Simulation summary

Task: estimate the rev-vdW-DF2//r2SCAN+rVV10 result for the reaction Fe* + CH3CN(g) → Fe(CH3CN)* at a top Fe atom (originally bonded to 5 Cl) on (101̄4) surface of FeCl₂ (surface unit cell of 1.50 nm²) (remark: not checked against measurements; its electronic state is in doubt).
Answer: reaction energy of the ligand's uptake -0.69 eV

Task: estimate the RPBE//r2SCAN+rVV10 result for the reaction Al* + en(g) → Al(en)* (en = ethylenediamine) at the added Al atom (originally bonded to 5 F) on α-AlF3(01-12) with one added AlF3 unit (1.92 nm² cell) (remark: not checked against measurements).
Answer: reaction energy of the ligand's uptake -2.19 eV